First-principles data

Formula, System, Method, Remark, ⁶⁷Zn quadrupolar coupling constant C_Q [MHz]
a-In–Ga–Zn–O with cation ratio In:Ga:Zn = 3:1:2, "Zn atom (bonded to 4 O at 1.92 to 2.29 Å), quenched structure 4, no defects", HSE06 on r2SCAN geometries, such values missed their lab check; a learned potential made the glass, 35.3